Task: estimate the DFT-r2SCAN result for cleavage fracture on a (111) plane decorated with Zn_Al substitutional defects in aluminium (Al) (Fm-3m) (3.63 Zn per nm² or 1 per 4 primitive cells of the plane, neutral cell, cut between atomic planes 2.30 Å apart).
Answer: cleavage stress σ at an opening of 2.2 Å (unrelaxed) 2.36 GPa